With r²SCAN-L, we obtain for YSeS (space group Pmmn, #59) (superlattice period 2 + 2) (remark: doubtful) a m_e* of 0.36 m_0.
Calculations on TiZrSSe3 (space group Cm, #8) with r²SCAN+D3(BJ) yield a cell volume per atom of 23.2 Å³/atom.
Calculations on Cu3CoCd2Mg2 (space group P4mm, #99) (superlattice period 1 + 1) with HSEsol yield a calculated E_g of 0.00 eV.
With DFT-PBEsol, we obtain for TaNbCo3Ru (space group P2/m) (1 + 1 superlattice) an average bond length from Ta to its 16 closest atoms of 2.838 Å and an average bond length from Nb to its 16 closest atoms of 2.841 Å.